Task: estimate the HSE06 ΔSCF on r2SCAN geometries result for the metal atom (of those within 4 Å) whose 1s level changes most at an O vacancy (charge +2) in amorphous Ga-Zn oxide (Ga:Zn = 1:5) (remark: not checked against measurements; a learned potential made the glass; some sites include a lasting rearrangement of the glass).
Answer: intersite spread in the chemical shift of the Ga 2p photoelectron binding energy (1σ, restricted to the 4 sites where that atom is Ga) 0.38 eV and intersite spread in the chemical shift of the Zn 2p photoelectron binding energy (1σ, restricted to the 25 sites where that atom is Zn) 0.45 eV

Q: What does r2SCAN ΔSCF give for the nearest metal to an H on metal at an O vacancy holding one H (charge +1) in amorphous In-Ga mixed oxide with a molar In-to-Ga ratio of 2:1 (remark: not checked against measurements; a learned potential made the glass; some sites aren't minima in HSE06; some sites include a lasting rearrangement of the glass)?
A: The intersite spread in the chemical shift of the Ga 2p photoelectron binding energy (1σ, restricted to the 14 sites where that atom is Ga) is 0.26 eV.

Task: estimate the HSE06 ΔSCF on r2SCAN geometries result for the nearest metal to an H on metal at an O vacancy holding one H (charge -1; with two electrons trapped on metals) in amorphous In-Ga-Zn oxide (In:Ga:Zn = 1:1:2) (remark: not checked against measurements; a learned potential made the glass; most sites may ionize in a larger cell; some sites include a lasting rearrangement of the glass; most sites are probably less stable than at charge +1).
Answer: intersite spread in the chemical shift of the Ga 2p photoelectron binding energy (1σ, restricted to the 10 sites where that atom is Ga) 0.27 eV

Q: What does r2SCAN ΔSCF give for a metal with a share of the trapped electrons at an O vacancy holding one H (charge -1; with two electrons trapped on metals) in amorphous In-Ga-Zn oxide (In:Ga:Zn = 4:2:3) (remark: not checked against measurements; a learned potential made the glass; most sites may ionize in a larger cell; some sites include a lasting rearrangement of the glass; most sites are probably less stable than at charge +1)?
A: The intersite spread in the chemical shift of the Ga 2p photoelectron binding energy (1σ, restricted to the 5 sites where that atom is Ga) is 0.16 eV and the intersite spread in the chemical shift of the In 3d photoelectron binding energy (1σ, restricted to the 27 sites where that atom is In) is 0.28 eV.